First-principles data

When tetragonal PtNb$_{2}$Zr (space group P4$_{2}$/mmc) is calculated with PET-OMat-S (machine-learned potential), the energy of formation is -0.45 eV per atom.

When AgY2ScC (space group P4/mmm) (on the lattice of MgY2ScC) is calculated with r2SCAN+SOC, the calculated band gap is 0.00 eV.

When rhombohedral Ca$_{3}$SiO$_{5}$ (space group R3m) (-0.5% uniaxial deformation along [0001]) is calculated with M06-2X, the calculated smallest direct gap is 7.058 eV.

When half-Heusler HfPdSn (space group F-43m) (-2.4% biaxial strain in the (111) plane) is calculated with HSE, the calculated smallest direct gap is 1.581 eV.